| Crystal | Case | Theory | Remark | Minimum segregation energy over all sites, referenced to an interstitial site in bulk NiSi (negative = attractive) [eV] |
|---|---|---|---|---|
| interstitial N at the (110) twin boundary in MnP-type NiSi | one solute atom per 0.68 nm² | r2SCAN | not checked against measurements | -0.49 |